First-principles data

RPBE run on S_Si substitutional defect at the coincidence-site interface of tetragonal-phase MoSi2(110) and N-terminated WC-structured TaN(0001), one impurity atom per 0.71 nm², near-coincidence match of 4:9 surface cells, in-plane rotation 0.1°, misfit accommodated by straining TaN 2.8% and 2.5% (remark: not checked against measurements; an idealized interface, with no sites tried inside the TaN) finished: E_seg at the most stable segregation site, relative to a substitutional site in bulk MoSi2 (negative if bound) = -1.34 eV